First-principles data

With MS-PBEl, we obtain for a neutral indium-site vacancy (site 1 of 2) in In5AlAs6 (space group P31m) (36-atom cell, chemical potentials of the pure elements) (remark: doubtful: it includes the strain energy of another functional's geometry) an E_form of 3.29 eV.
With TM, we obtain for substitutional sodium on the tantalum site (site 2 of 2) in 6R-TaS2 (on 1 of 8 sublattice sites) a density of states N(E) averaged over approximately E_F ± 0.4 eV of 0.482 states/eV per atom.